{"compound": "free-standing (112) slab of tetragonal (P42/nmc) Hf0.5Zr0.5O2 with 8 cation layers", "system": "Miller indices referred to a 3.6 × 3.6 × 5.2 Å cell, alternating Hf and Zr planes, 1 O each replaced by 2 F per surface per 37 Å² cell", "method": "r²SCAN+rVV10", "remark": "the same calculation in HSE06 missed its lab check; it may have no barrier to the lower form; only metastable; the k-mesh can miss a band edge", "ionisation energy (from the bulk band edge, face with the higher vacuum level) [eV]": 9.10, "ionisation energy (from the bulk band edge, face with the lower vacuum level) [eV]": 8.88}
{"compound": "freestanding HfO2 membrane with (111) faces and 6 cation layers, derived from the polar oIII polymorph (Pca2_1)", "system": "c-polar, 1×2 cell, 2 OH⁻ on the +P face and 2 H⁺ on the −P face, 1 Si-for-Hf per 90 Å² cell, dopants placed mid-slab", "method": "r²SCAN+rVV10", "remark": "not checked against measurements; sensitive to the arrangement of H; the k-mesh can miss a band edge", "ionisation energy (polarization's positive face) [eV]": 6.50, "ionisation energy (polarization's negative face) [eV]": 6.24, "electron affinity (polarization's positive face) [eV]": 1.92, "electron affinity (polarization's negative face) [eV]": 1.66, "calculated band gap (counting any surface states) [eV]": 4.58}